Computed values

[harmonic transition-state theory on rev-vdW-DF2] surface dissociation step AlHI2* + * → AlHI* + I* on Al/Ir-terminated IrAl(110) (remark: this method missed its lab check on barriers; the barrier may be too low, as DFT didn't follow the whole path): log10 of the reaction probability per incident gas molecule at 300 °C = 0.0
[r2SCAN+rVV10 on rescaled rev-vdW-DF2 geometries] C in place of one Si atom 1.5 Å below the Si-terminated IrSi(011) surface, axes b < a < c (remark: the same calculation in rev-vdW-DF2 missed its lab check on pure metals): substitution energy of C for Si (C referenced to gas-phase CH4 minus 2 H2, Si to solid Si) = 5.07 eV, segregation energy relative to the equivalent site 4.5 Å below the surface (negative if this site is favored) = -0.36 eV
[r2SCAN+rVV10] HfO2 + 3.12 at.% Sr (cation basis), orthorhombic Pbca, antipolar, with 1.56% of O sites empty to balance the dopant charge, in-plane lattice fixed to the polar phase's (111) plane at -3% biaxial strain, most stable orientation of this phase, one Hf31SrO63 special quasirandom structure (remark: not checked against measurements): shortest axis of the pseudocubic unit cell = 4.950 angstrom, intermediate edge length of the pseudocubic cell = 5.025 angstrom, longest pseudocubic lattice constant = 5.174 angstrom
[HSE06-D3(BJ)//r2SCAN+rVV10] amorphous Si3N4 with 4.3 NH2 and 4.3 NH per nm², butanoic acid adsorbed, 1.16 nm² cell (remark: not checked against measurements; one patch of a glass that a learned potential made; the slab has a lower form): molecular E_ads, negative for exothermic adsorption = -1.19 eV
[PBE0-D3(BJ)/SMD//B3LYP-D4 with no outer waters] aqueous conversion of [Ge(C2H2O3)(OH)2(H2O)] (trigonal bipyramidal, singlet, ligand bound by 1 alcohol O and 1 carboxyl O) to [Ge(C2H3O3)(OH)3(H2O)] (trigonal bipyramidal, singlet, ligand bound by 1 carboxyl O, protonated at alcohol O), balanced by liquid water; ligand, in any protonation state: glycolate (remark: not checked against measurements): ΔG°(25 °C) = 22.6 kJ mol⁻¹
[rev-vdW-DF2//r2SCAN+rVV10] solid CaF2 (space group Fm-3m), etch reaction CaF2(s) + 2 CH4(g) → Ca(CH3)2(g) + 2 HF(g) (remark: only r2SCAN+rVV10 has a lab check's verdict): ΔE_rxn per atom removed (overall reaction) = 9.60 eV
[LAK on r2SCAN geometries] a-InGaZnO4, Ga atom (bonded to 4 O; 3.31 Å from the defect) at interstitial H (charge +1; as a hydroxyl; nearest metals Zn at 2.3 Å, Zn at 2.3 Å, Zn at 2.6 Å, Zn at 2.6 Å and In at 2.8 Å) (remark: such values missed their lab check; a learned potential made the glass; the sign means little, as η is near 1): ⁷¹Ga NMR quadrupolar coupling parameter C_Q = -14.2 MHz
[HSE06 + a hydrogenic model with r2SCAN's band mass] GaN, Li interstitial (remark: a lower state may be missing; the host's gap may be too narrow; this method missed its lab check): (+/0) charge transition level above the VBM = 3.19 eV, (+/0) charge transition level below the CBM = 0.03 eV